First-principles data

At the PET-OMat-S (machine-learned potential) level, HfWZn4 in F-43m shows an enthalpy of formation of -0.07 eV per atom.

At the r2SCAN+D3(BJ) level, rhombohedral ordered Ba0.5Sr0.5TeO4 in R-3 shows an enthalpy of formation of -1.80 eV per atom.

According to GGA-PBEsol, monoclinic Au2InSn in Pm has an enthalpy of formation of -0.21 eV per atom.

According to r²SCAN, cubic Mg2PdAg in Fm-3m has an enthalpy of formation of -0.46 eV per atom.

According to LDA, Ni3In2Te2 in R-3m (remark: doubtful: it includes the strain energy of another functional's geometry) has an enthalpy of formation of -0.05 eV per atom.

According to LAK, cubic Ti2MoPt in Fm-3m has an enthalpy of formation of -0.70 eV per atom.

According to MACE-MPA-0 (machine-learned potential), monoclinic La3Y3InGa2Ge3 in C2 has an enthalpy of formation of -0.73 eV per atom.

In experiments on BaWO4 (I41/a), the formation enthalpy is -407.7 kcal/mol, or -2.947 eV/atom (298 K). According to GGA-PBEsol, tetragonal BaWO4 has an enthalpy of formation of -2.70 eV per atom.